Simulation summary

alpha-cristobalite SiO2 (101) surface carrying 4.9 × 10¹⁴ single silanols/cm², band of the Hf-O stretch of OH bonded to Hf (the lower in wavenumber of 2 such; one mode per cell) at the reacting site after the step Hf-O-H* + SiCl4 → Hf-O-SiCl3* + HCl (earlier: HfCl4 binds at O-H and loses Cl as HCl, then H2O replaces the grafted group's Cl with OH, releasing HCl (three times)), 1.6 nm² cell; DFT-PBEsol (remark: such values missed their lab check in r2SCAN+rVV10; the product may have lower forms); harmonic vibrational wavenumber ν̃ 541 cm-1
beta-Si3N4 (P63/m), C on N's site next to interstitial H, charge 0, Cs symmetry, local vibrational mode: the 2nd highest of 2, a bend or wag of H across its bond to C; DFT-r2SCAN (remark: may lie within the host's longitudinal optical band); ω_harm 1176 cm-1; harmonic frequency with ¹³C substituted for ¹²C at the defect C atom 1168 cm-1
gaseous CHI, name: iodomethylene; ωB97X-D3(BJ) (remark: a ground state's spin is unsure); harmonic normal-mode frequency no. 1 of 3 counted from the lowest 639 cm-1; harmonic normal-mode frequency no. 2 of 3 counted from the lowest 919 cm-1; harmonic normal-mode frequency no. 3 of 3 counted from the lowest 3016 cm-1
m-HfO2, Sr_{Hf}-H_{i} associate, charge -1, C1 symmetry, local vibrational mode: the highest of 2, mainly a stretch of O-H; RPBE at r2SCAN's lattice; ω_harm 3535 cm-1
4H-SiC (P6_3mc, no. 186), C_{Si}-O_{i} associate, 4H polytype, charge 0, C1 symmetry, local vibrational mode: the highest of 6, an asymmetric C-O-Si stretch; PBEsol at r2SCAN's lattice; ω_harm 1213 cm-1
clean Si(100)-p(2×2) with buckled dimers, band of the skeletal bend at N bonded to two C and Hf (mixed with the motion of the slab's own bonds; skeletal bend at Hf bonded to three N and two Si; 2 modes per cell) at the reacting site after the step Hf(NEtMe)4 → Hf(NEtMe)3* + NEtMe*, 1.2 nm² cell; rev-vdW-DF2 (remark: the product may have lower forms); harmonic freq. (intensity-weighted avg.) 396 cm-1
wurtzite GaN (P6_3mc, no. 186), H_{i}-N_{i} associate, charge +1, C1 symmetry, local vibrational mode: the 2nd highest of 7, a bend or wag of H across its bond to N; DFT-r2SCAN; ω_harm 1529 cm-1; harmonic vibrational frequency of the deuterated defect (H → D) 1143 cm-1; ν̃_harm (¹⁴N → ¹⁵N at the defect's N) 1527 cm-1; ω_harm (¹⁴N → ¹⁵N at an N 1.34 Å from the defect N) 1526 cm-1
α-Al2O3, Ge_{Al}-H_{i} associate, charge -2, C3 symmetry, local vibrational mode: the 2nd highest of 2, a bend or wag of H across its bonds to Ge and Al, 2-fold degenerate; DFT-r2SCAN; ω_harm 1220 cm-1; harmonic mode frequency computed with fewer finite displacements for comparison across exchange-correlation functionals 1222 cm-1; harmonic vibrational frequency of the deuterated defect (H → D) 899 cm-1
Ge(100)-(2×1), with one H on each dimer atom, band of the symmetric N-C stretch of CH3 bonded to N (mixed with the rock of CH3 bonded to N; 3 modes per cell) at the reacting site after the step Ge-H* + Hf(NMe2)4 → Ge-Hf(NMe2)3* + HNMe2, 1.3 nm² cell; DFT-PBEsol (remark: the product may have lower forms); harmonic freq. (intensity-weighted avg.) 951 cm-1
gaseous IrOF2⁻, triplet, anion of: difluorooxoiridium; ωB97X-D3(BJ); harmonic normal-mode frequency no. 1 of 6 counted from the lowest 124 cm-1; harmonic normal-mode frequency no. 2 of 6 counted from the lowest 237 cm-1; harmonic normal-mode frequency no. 3 of 6 counted from the lowest 238 cm-1; harmonic normal-mode frequency no. 4 of 6 counted from the lowest 508 cm-1; harmonic normal-mode frequency no. 5 of 6 counted from the lowest 570 cm-1; harmonic normal-mode frequency no. 6 of 6 counted from the lowest 958 cm-1